Calculated properties

## a-Ti0.68Ba0.18Nb0.14O1.89
r2SCAN with HSE06's shift results
remark: a learned potential made the glass
computed Tauc-plot optical bandgap: 4.27 eV
n (λ = 633 nm): 2.207

## a-Hf0.31Zr0.31Al0.21Ta0.17O1.98
r2SCAN with HSE06's shift results
remark: a learned potential made the glass
computed Tauc-plot optical bandgap: 4.89 eV
n (λ = 633 nm): 2.063

## a-As39Ge24Se18Te19
r2SCAN with HSE06's shift results
remark: a learned potential made the glass; this method failed a lab check: Tauc gap, between like materials
computed Tauc-plot optical bandgap: 0.710 eV

## a-Ge22Se12Te66
r2SCAN with HSE06's shift results
remark: a learned potential made the glass; this method failed a lab check: Tauc gap, between like materials
computed Tauc-plot optical bandgap: 0.666 eV